Relaxed structures from a DFT study of S at the coincidence interface of Ru(0001) with TiN(001)

They can include metastable forms and reference structures, such as a clean host or a free molecule. Learned potentials proposed many of the starting structures, and made any amorphous part.

A slab (N44Ru96STi44), relaxed in r2SCAN with the first 38 atoms held:
185
Lattice="-2.7043 9.368 0 -10.8172 0 0 0 0 32.19" pbc="T T F"
N -4.201 0.799 12.841
Ti -6.295 1.341 12.812
Ti -3.885 2.95 12.849
N -5.932 3.42 12.803
Ti -7.97 3.885 12.824
Ti -5.561 5.494 12.841
N -7.658 6.037 12.838
N -5.207 7.596 12.832
Ti -7.274 8.098 12.827
N -9.36 8.602 12.834
Ti -2.168 0.465 12.855
N -8.354 1.766 12.853
N -1.807 2.53 12.89
N -10.05 4.297 12.887
Ti -1.456 4.745 12.945
N -3.506 5.061 12.86
Ti -9.691 6.379 12.852
N -11.797 6.827 12.91
Ti -3.165 7.312 12.892
Ti -11.395 8.887 12.901
N -2.778 9.357 12.914
Ti -10.409 2.086 12.95
Ru -7.976 2.171 14.945
Ru -5.228 7.061 14.946
Ru -3.906 0.036 14.987
Ru -2.406 2.287 15.001
Ru -9.383 4.516 14.982
Ru -3.836 4.66 14.959
Ru -7.951 6.779 14.987
Ru -9.302 9.159 14.955
Ru -5.298 2.245 15.125
Ru -6.622 4.506 15.125
Ru -3.728 9.281 15.093
Ru -10.725 6.883 15.151
Ru -2.468 6.917 15.277
Ru -12.013 9.252 15.31
Ru -10.657 2.24 15.373
Ru -11.979 4.565 15.367
N -2.115 0.433 6.516
N -6.299 1.29 6.502
N -10.48 2.141 6.518
N -3.836 2.988 6.509
N -8.022 3.844 6.506
N -1.379 4.691 6.519
N -5.558 5.544 6.503
N -9.744 6.398 6.513
N -3.098 7.244 6.519
N -7.281 8.101 6.501
N -11.465 8.955 6.518
Ti -0.028 0.012 6.684
Ti -4.201 0.859 6.661
Ti -8.397 1.716 6.674
Ti -1.743 2.567 6.682
Ti -5.929 3.415 6.654
Ti -10.116 4.267 6.68
Ti -3.462 5.118 6.676
Ti -7.658 5.971 6.661
Ti -11.83 6.822 6.683
Ti -5.185 7.671 6.668
Ti -9.378 8.53 6.667
N -4.208 0.861 8.631
Ti -6.301 1.29 8.649
N -8.392 1.712 8.649
N -5.929 3.416 8.622
Ti -5.556 5.542 8.648
N -7.65 5.971 8.631
N -5.189 7.674 8.641
Ti -7.281 8.099 8.647
N -9.373 8.526 8.639
N -0.027 0.012 8.661
Ti -2.118 0.436 8.664
Ti -10.481 2.136 8.674
N -1.746 2.567 8.664
Ti -3.837 2.986 8.655
Ti -8.022 3.848 8.653
N -10.112 4.266 8.662
Ti -1.377 4.697 8.676
N -3.466 5.121 8.652
Ti -9.741 6.398 8.662
N -11.831 6.822 8.659
Ti -3.099 7.254 8.673
Ti -11.465 8.948 8.671
Ti -4.198 0.841 10.709
Ti -8.397 1.725 10.735
Ti -5.926 3.42 10.699
Ti -3.467 5.105 10.739
Ti -7.655 5.995 10.707
Ti -5.185 7.647 10.725
Ti -9.379 8.551 10.721
Ti -0.029 0.018 10.756
N -2.116 0.431 10.781
N -6.299 1.293 10.754
N -10.481 2.142 10.818
Ti -1.742 2.575 10.769
N -3.837 2.98 10.77
N -8.021 3.852 10.761
Ti -10.118 4.257 10.772
N -1.377 4.691 10.819
N -5.56 5.54 10.761
N -9.742 6.401 10.78
Ti -11.83 6.812 10.754
N -3.097 7.245 10.8
N -7.282 8.101 10.755
N -11.467 8.955 10.802
Ru -6.585 7.725 17.113
Ru -7.894 0.67 17.226
Ru -5.226 0.676 17.153
Ru -2.517 0.672 17.177
Ru -6.588 2.997 17.205
Ru -3.877 3.024 17.191
Ru -7.927 5.329 17.177
Ru -5.231 5.386 17.166
Ru -9.263 7.672 17.158
Ru -3.893 7.699 17.21
Ru -9.246 3.03 17.277
Ru -10.596 5.375 17.3
Ru -2.551 5.353 17.303
Ru -11.975 7.712 17.337
Ru -10.643 0.68 17.354
Ru -1.201 3.008 17.351
Ru -5.223 2.231 19.336
Ru -6.572 4.58 19.336
Ru -3.903 4.571 19.34
Ru -7.919 6.92 19.324
Ru -5.246 6.925 19.325
Ru -9.266 9.252 19.33
Ru -6.585 9.262 19.319
Ru -7.921 2.228 19.358
Ru -2.557 2.222 19.357
Ru -10.624 2.253 19.401
Ru -11.985 4.591 19.39
Ru -9.27 4.579 19.371
Ru -10.619 6.926 19.377
Ru -2.537 6.926 19.378
Ru -11.97 9.273 19.395
Ru -3.902 9.257 19.362
Ru -10.642 0.675 21.504
Ru -7.92 0.678 21.507
Ru -5.226 0.676 21.494
Ru -2.528 0.677 21.52
Ru -9.277 3.015 21.525
Ru -6.573 3.019 21.487
Ru -3.881 3.022 21.522
Ru -1.181 3.017 21.504
Ru -10.634 5.361 21.518
Ru -7.921 5.366 21.488
Ru -5.232 5.367 21.492
Ru -2.53 5.358 21.494
Ru -11.986 7.7 21.515
Ru -9.27 7.702 21.488
Ru -6.58 7.706 21.482
Ru -3.886 7.703 21.494
Ru -7.923 2.235 23.643
Ru -9.279 4.584 23.636
Ru -6.576 4.579 23.645
Ru -3.879 4.598 23.617
Ru -10.628 6.924 23.645
Ru -7.934 6.927 23.642
Ru -5.232 6.924 23.643
Ru -2.528 6.919 23.648
Ru -11.986 9.271 23.648
Ru -9.293 9.256 23.617
Ru -6.584 9.254 23.642
Ru -3.865 9.256 23.623
Ru -10.64 2.235 23.651
Ru -5.235 2.238 23.65
Ru -2.523 2.241 23.65
Ru -11.995 4.581 23.655
Ru -10.621 0.674 25.681
Ru -7.939 0.676 25.683
Ru -5.207 0.684 25.732
Ru -2.547 0.683 25.728
Ru -9.286 3.02 25.689
Ru -6.616 3.041 25.689
Ru -3.877 2.999 25.733
Ru -1.133 3.036 25.69
Ru -10.635 5.364 25.686
Ru -7.928 5.357 25.685
Ru -5.236 5.363 25.683
Ru -2.52 5.371 25.682
Ru -6.579 7.649 25.691
Ru -11.988 7.693 25.682
Ru -9.285 7.703 25.683
Ru -3.873 7.701 25.678
S -3.874 1.458 27.474

A slab (N44Ru96STi44), relaxed in r2SCAN with the first 38 atoms held:
185
Lattice="-2.7043 9.368 0 -10.8172 0 0 0 0 32.19" pbc="T T F"
N -4.201 0.799 12.841
Ti -6.295 1.341 12.812
Ti -3.885 2.95 12.849
N -5.932 3.42 12.803
Ti -7.97 3.885 12.824
Ti -5.561 5.494 12.841
N -7.658 6.037 12.838
N -5.207 7.596 12.832
Ti -7.274 8.098 12.827
N -9.36 8.602 12.834
Ti -2.168 0.465 12.855
N -8.354 1.766 12.853
N -1.807 2.53 12.89
N -10.05 4.297 12.887
Ti -1.456 4.745 12.945
N -3.506 5.061 12.86
Ti -9.691 6.379 12.852
N -11.797 6.827 12.91
Ti -3.165 7.312 12.892
Ti -11.395 8.887 12.901
N -2.778 9.357 12.914
Ti -10.409 2.086 12.95
Ru -7.976 2.171 14.945
Ru -5.228 7.061 14.946
Ru -3.906 0.036 14.987
Ru -2.406 2.287 15.001
Ru -9.383 4.516 14.982
Ru -3.836 4.66 14.959
Ru -7.951 6.779 14.987
Ru -9.302 9.159 14.955
Ru -5.298 2.245 15.125
Ru -6.622 4.506 15.125
Ru -3.728 9.281 15.093
Ru -10.725 6.883 15.151
Ru -2.468 6.917 15.277
Ru -12.013 9.252 15.31
Ru -10.657 2.24 15.373
Ru -11.979 4.565 15.367
S -10.12 4.274 3.974
Ti -10.115 4.27 6.101
N -2.112 0.431 6.523
N -6.298 1.296 6.507
N -3.833 2.994 6.517
N -5.564 5.541 6.51
N -3.101 7.238 6.523
N -7.286 8.105 6.508
N -11.465 8.956 6.524
N -10.481 2.128 6.561
N -8.013 3.843 6.557
N -1.387 4.694 6.569
Ti -7.665 5.966 6.648
N -9.743 6.415 6.56
Ti -4.199 0.857 6.658
Ti -8.41 1.736 6.663
Ti -1.732 2.578 6.667
Ti -5.916 3.406 6.651
Ti -3.479 5.128 6.672
Ti -11.82 6.803 6.672
Ti -5.187 7.674 6.664
Ti -9.381 8.554 6.663
Ti -2.729 9.357 6.678
N -4.206 0.864 8.628
Ti -6.3 1.309 8.645
N -8.394 1.716 8.64
N -5.937 3.424 8.616
Ti -8.088 3.864 8.644
N -3.459 5.115 8.646
Ti -5.566 5.538 8.646
N -7.655 5.973 8.623
N -5.192 7.671 8.638
Ti -7.289 8.104 8.644
N -9.377 8.524 8.631
N -0.024 0.016 8.652
Ti -2.112 0.433 8.659
Ti -10.475 2.192 8.661
N -1.742 2.566 8.656
Ti -3.821 2.988 8.654
N -10.112 4.268 8.691
Ti -12.143 4.684 8.664
Ti -9.752 6.334 8.65
N -11.83 6.821 8.65
Ti -3.1 7.242 8.669
Ti -11.464 8.949 8.664
Ti -0.026 0.008 10.748
Ti -4.197 0.839 10.705
Ti -8.402 1.735 10.727
Ti -5.917 3.414 10.698
Ti -3.475 5.111 10.736
Ti -7.658 5.992 10.699
Ti -11.824 6.806 10.745
Ti -5.185 7.648 10.721
Ti -9.381 8.565 10.714
N -2.115 0.431 10.779
N -6.299 1.294 10.753
N -10.481 2.148 10.817
Ti -1.742 2.579 10.761
N -3.837 2.982 10.77
N -8.027 3.855 10.759
Ti -10.128 4.25 10.838
N -1.371 4.689 10.817
N -5.562 5.54 10.761
N -9.742 6.396 10.778
N -3.096 7.244 10.8
N -7.283 8.101 10.754
N -11.467 8.956 10.799
Ru -6.585 7.726 17.115
Ru -7.893 0.668 17.226
Ru -5.227 0.674 17.15
Ru -2.515 0.671 17.174
Ru -6.587 2.997 17.206
Ru -3.875 3.025 17.188
Ru -7.927 5.329 17.175
Ru -5.229 5.384 17.167
Ru -9.263 7.672 17.159
Ru -3.893 7.699 17.211
Ru -9.245 3.029 17.277
Ru -10.596 5.375 17.3
Ru -2.55 5.353 17.303
Ru -11.975 7.711 17.339
Ru -10.642 0.679 17.355
Ru -1.2 3.008 17.351
Ru -5.225 2.231 19.334
Ru -6.571 4.578 19.334
Ru -3.901 4.571 19.341
Ru -7.918 6.918 19.322
Ru -5.245 6.922 19.325
Ru -9.267 9.25 19.332
Ru -6.583 9.258 19.318
Ru -7.92 2.227 19.358
Ru -2.553 2.221 19.355
Ru -10.623 2.25 19.401
Ru -11.984 4.59 19.391
Ru -9.269 4.578 19.37
Ru -10.617 6.924 19.379
Ru -2.537 6.924 19.381
Ru -11.97 9.272 19.397
Ru -3.899 9.253 19.364
Ru -10.639 0.671 21.511
Ru -7.919 0.673 21.514
Ru -5.223 0.674 21.478
Ru -2.527 0.676 21.505
Ru -9.275 3.016 21.526
Ru -6.572 3.017 21.485
Ru -3.878 3.019 21.504
Ru -1.179 3.014 21.503
Ru -10.629 5.358 21.522
Ru -7.921 5.361 21.488
Ru -5.229 5.363 21.496
Ru -2.531 5.358 21.501
Ru -11.984 7.698 21.518
Ru -9.27 7.701 21.493
Ru -6.579 7.702 21.482
Ru -3.882 7.701 21.499
Ru -10.635 2.236 23.65
Ru -7.923 2.236 23.641
Ru -5.227 2.231 23.643
Ru -2.526 2.235 23.644
Ru -9.275 4.579 23.643
Ru -6.578 4.577 23.644
Ru -3.878 4.577 23.64
Ru -10.628 6.921 23.646
Ru -7.927 6.919 23.639
Ru -5.23 6.918 23.638
Ru -2.526 6.919 23.648
Ru -11.984 9.263 23.647
Ru -9.277 9.26 23.639
Ru -6.582 9.258 23.637
Ru -3.879 9.26 23.645
Ru -11.989 4.577 23.65
Ru -10.631 0.669 25.686
Ru -7.926 0.671 25.688
Ru -5.221 0.672 25.686
Ru -2.527 0.674 25.687
Ru -9.281 3.015 25.69
Ru -6.573 3.014 25.686
Ru -3.879 3.014 25.688
Ru -1.167 3.012 25.686
Ru -10.636 5.358 25.689
Ru -7.925 5.356 25.687
Ru -5.229 5.355 25.688
Ru -2.52 5.358 25.685
Ru -11.985 7.696 25.686
Ru -9.277 7.697 25.687
Ru -6.576 7.697 25.686
Ru -3.876 7.702 25.685

A slab (N44Ru95STi44), relaxed in r2SCAN with the first 38 atoms held:
184
Lattice="-2.7043 9.368 0 -10.8172 0 0 0 0 32.19" pbc="T T F"
N -4.201 0.799 12.841
Ti -6.295 1.341 12.812
Ti -3.885 2.95 12.849
N -5.932 3.42 12.803
Ti -7.97 3.885 12.824
Ti -5.561 5.494 12.841
N -7.658 6.037 12.838
N -5.207 7.596 12.832
Ti -7.274 8.098 12.827
N -9.36 8.602 12.834
Ti -2.168 0.465 12.855
N -8.354 1.766 12.853
N -1.807 2.53 12.89
N -10.05 4.297 12.887
Ti -1.456 4.745 12.945
N -3.506 5.061 12.86
Ti -9.691 6.379 12.852
N -11.797 6.827 12.91
Ti -3.165 7.312 12.892
Ti -11.395 8.887 12.901
N -2.778 9.357 12.914
Ti -10.409 2.086 12.95
Ru -7.976 2.171 14.945
Ru -5.228 7.061 14.946
Ru -3.906 0.036 14.987
Ru -2.406 2.287 15.001
Ru -9.383 4.516 14.982
Ru -3.836 4.66 14.959
Ru -7.951 6.779 14.987
Ru -9.302 9.159 14.955
Ru -5.298 2.245 15.125
Ru -6.622 4.506 15.125
Ru -3.728 9.281 15.093
Ru -10.725 6.883 15.151
Ru -2.468 6.917 15.277
Ru -12.013 9.252 15.31
Ru -10.657 2.24 15.373
Ru -11.979 4.565 15.367
N -2.115 0.434 6.516
N -6.299 1.291 6.502
N -10.48 2.142 6.518
N -3.836 2.989 6.509
N -8.022 3.845 6.506
N -1.379 4.692 6.52
N -5.559 5.545 6.503
N -9.744 6.399 6.513
N -3.098 7.245 6.52
N -7.282 8.102 6.501
N -11.465 8.955 6.518
Ti -0.028 0.013 6.684
Ti -4.202 0.862 6.662
Ti -8.397 1.716 6.674
Ti -1.742 2.565 6.683
Ti -5.93 3.415 6.655
Ti -10.117 4.267 6.681
Ti -3.461 5.118 6.676
Ti -7.658 5.971 6.661
Ti -11.831 6.824 6.683
Ti -5.185 7.673 6.668
Ti -9.377 8.529 6.667
N -4.208 0.862 8.631
Ti -6.301 1.29 8.649
N -8.392 1.713 8.649
N -5.929 3.417 8.622
Ti -5.556 5.543 8.648
N -7.65 5.972 8.631
N -5.189 7.675 8.641
Ti -7.281 8.099 8.648
N -9.373 8.526 8.64
N -0.027 0.012 8.661
Ti -2.118 0.437 8.665
Ti -10.48 2.137 8.674
N -1.746 2.568 8.664
Ti -3.837 2.988 8.656
Ti -8.022 3.848 8.653
N -10.112 4.267 8.662
Ti -1.378 4.697 8.676
N -3.466 5.122 8.652
Ti -9.741 6.398 8.662
N -11.831 6.823 8.659
Ti -3.099 7.254 8.673
Ti -11.465 8.948 8.672
Ti -4.198 0.841 10.709
Ti -8.397 1.725 10.736
Ti -5.926 3.421 10.7
Ti -3.467 5.105 10.739
Ti -7.656 5.995 10.707
Ti -5.185 7.648 10.725
Ti -9.378 8.551 10.721
Ti -0.03 0.018 10.756
N -2.116 0.431 10.781
N -6.299 1.293 10.754
N -10.481 2.142 10.818
Ti -1.742 2.575 10.769
N -3.837 2.981 10.771
N -8.021 3.852 10.761
Ti -10.118 4.257 10.772
N -1.377 4.692 10.819
N -5.56 5.54 10.761
N -9.742 6.402 10.78
Ti -11.83 6.813 10.755
N -3.097 7.245 10.8
N -7.282 8.102 10.755
N -11.467 8.955 10.803
Ru -5.221 0.672 17.147
Ru -6.582 7.727 17.111
Ru -7.888 0.666 17.223
Ru -2.512 0.671 17.171
Ru -6.578 3 17.221
Ru -3.87 3.023 17.19
Ru -7.923 5.329 17.172
Ru -5.225 5.386 17.167
Ru -9.259 7.673 17.161
Ru -3.89 7.698 17.212
Ru -9.241 3.03 17.273
Ru -10.59 5.371 17.299
Ru -2.55 5.351 17.304
Ru -11.971 7.712 17.338
Ru -10.639 0.678 17.353
Ru -1.196 3.008 17.353
Ru -5.219 2.227 19.333
Ru -6.567 4.577 19.335
Ru -7.915 6.916 19.323
Ru -5.238 6.919 19.326
Ru -9.261 9.247 19.341
Ru -6.579 9.252 19.318
Ru -10.616 2.249 19.398
Ru -7.915 2.225 19.352
Ru -2.545 2.219 19.354
Ru -11.98 4.592 19.392
Ru -9.263 4.576 19.377
Ru -3.894 4.57 19.352
Ru -10.609 6.921 19.378
Ru -2.529 6.92 19.381
Ru -11.964 9.269 19.393
Ru -3.895 9.253 19.364
Ru -10.632 0.667 21.509
Ru -7.911 0.671 21.504
Ru -5.212 0.674 21.476
Ru -2.523 0.676 21.505
Ru -9.266 3.017 21.517
Ru -6.565 3.014 21.498
Ru -3.87 3.016 21.499
Ru -1.171 3.012 21.497
Ru -10.615 5.353 21.523
Ru -7.911 5.359 21.489
Ru -5.224 5.363 21.493
Ru -2.529 5.356 21.505
Ru -11.977 7.695 21.513
Ru -9.259 7.702 21.496
Ru -6.57 7.705 21.482
Ru -3.873 7.698 21.496
Ru -10.628 2.232 23.64
Ru -7.92 2.23 23.605
Ru -5.229 2.233 23.639
Ru -2.509 2.243 23.645
Ru -11.976 4.583 23.643
Ru -9.267 4.575 23.65
Ru -6.571 4.563 23.64
Ru -3.867 4.579 23.644
Ru -10.615 6.921 23.638
Ru -7.916 6.91 23.642
Ru -5.214 6.916 23.641
Ru -2.507 6.92 23.648
Ru -11.978 9.263 23.644
Ru -9.273 9.262 23.637
Ru -6.581 9.264 23.64
Ru -3.879 9.255 23.631
Ru -7.977 0.643 25.688
Ru -5.185 0.607 25.711
Ru -10.641 0.658 25.678
Ru -2.514 0.688 25.681
Ru -9.331 2.982 25.686
Ru -3.765 3.009 25.718
Ru -1.111 3.028 25.677
S -6.168 3.198 25.709
Ru -10.625 5.368 25.696
Ru -7.963 5.421 25.707
Ru -5.172 5.437 25.72
Ru -2.515 5.356 25.693
Ru -9.24 7.648 25.693
Ru -11.945 7.741 25.678
Ru -6.58 7.738 25.677
Ru -3.848 7.678 25.682
